Calculated properties

TaNbN2 [P-6], O substituting for N, 1 in 18; r2SCAN meta-GGA; density of states within about 0.4 eV of the Fermi level 0.145 states/eV per atom
NbMoSe4 [P-6m2], Bi substituting for Mo, 1 in 4; rev-vdW-DF2; density of states within about 0.4 eV of the Fermi level 0.652 states/eV per atom
CSi₃ [Imm2], neutral interstitial hydrogen (Hᵢ), 40 atoms per supercell; r2SCAN meta-GGA; density of states within about 0.4 eV of the Fermi level 0.071 states/eV per atom
filled skutterudite Fe₄LaP₁₂, aluminum replacing iron (AlFe), 12.5% Al substitution; revPBE (remark: doubtful); density of states within about 0.4 eV of the Fermi level 0.154 states/eV per atom
B2 MnNi [Pm-3m]; DFT (PBE); density of states within about 0.4 eV of the Fermi level 0.729 states/eV per atom; spin polarisation near the Fermi level -42.63 %; largest spin moment on one atom 3.431 μB
PbSi3C2Ge2 [Pm]; r²SCAN+rVV10; density of states within about 0.4 eV of the Fermi level 0.203 states/eV per atom
ordered Hf₀.₇₅Ti₀.₂₅C [C2/m], neutral hafnium-on-titanium antisite (HfTi), 32 atoms per supercell; r2SCAN meta-GGA; density of states within about 0.4 eV of the Fermi level 0.128 states/eV per atom
InAl2N2P [P3m1]; BLYP; density of states within about 0.4 eV of the Fermi level 0.067 states/eV per atom
Ti3Co3Ge2Si [P3]; PW91; density of states within about 0.4 eV of the Fermi level 0.746 states/eV per atom
Cu₂Na [Fd-3m], lead replacing sodium (PbNa), substitution level 1/8; r²SCAN+SOC; density of states within about 0.4 eV of the Fermi level 0.299 states/eV per atom
spinel Cu2GeO4 [I41/amd]; PBE+D3; density of states within about 0.4 eV of the Fermi level 0.516 states/eV per atom
Cu₂Ni [Immm], neutral nickel vacancy defect (VNi), 27 atoms per supercell; DFT-LDA (remark: doubtful); density of states within about 0.4 eV of the Fermi level 0.762 states/eV per atom
TaNbSi2C4 [P-42m]; DFT (PBEsol); density of states within about 0.4 eV of the Fermi level 0.538 states/eV per atom; energy of mixing from NbSiC2 and TaSiC2 in the P-4m2 structure -0.594 meV/atom
CuPt [P4/mmm], neutral copper vacancy defect (VCu) (next to 12 Cu), 24 atoms per supercell; r²SCAN+rVV10; density of states within about 0.4 eV of the Fermi level 0.749 states/eV per atom
CGeSi₉Sn [Cm]; DFT (PBE); density of states within about 0.4 eV of the Fermi level 0.108 states/eV per atom
gamma AlTi, niobium replacing titanium (NbTi), substitution level 1/16; DFT (PBEsol); density of states within about 0.4 eV of the Fermi level 0.846 states/eV per atom
NiSi₄Ta₃ [Pm]; AM05; density of states within about 0.4 eV of the Fermi level 0.434 states/eV per atom
S₂Se₂TiZr [P-3m1], arsenic replacing selenium (AsSe), substitution level 1/8; DFT-LDA; density of states within about 0.4 eV of the Fermi level 0.368 states/eV per atom
CGe₃Si₄ [R3m]; GFN1-xTB (tight binding); density of states within about 0.4 eV of the Fermi level 0.147 states/eV per atom
HfTiGeSi3 [C2]; DFT (PBEsol); density of states within about 0.4 eV of the Fermi level 0.337 states/eV per atom
Ga₃Lu [Pm-3m], tantalum replacing lutetium (TaLu), 12.5% Ta substitution; DFT (PBEsol) (remark: doubtful: the k-mesh, or the interpolation on it, may be too coarse); density of states within about 0.4 eV of the Fermi level 0.297 states/eV per atom
C15 Al₂Y; BLYP; density of states within about 0.4 eV of the Fermi level 0.526 states/eV per atom
Al₃Ga₃N₅P [P3m1], germanium replacing gallium (GeGa) (site 2 of 3), substitution level 1/9; DFT (PBE); density of states within about 0.4 eV of the Fermi level 0.118 states/eV per atom
C₃HfTa₂ [P-3m1]; optB88-vdW; density of states within about 0.4 eV of the Fermi level 0.289 states/eV per atom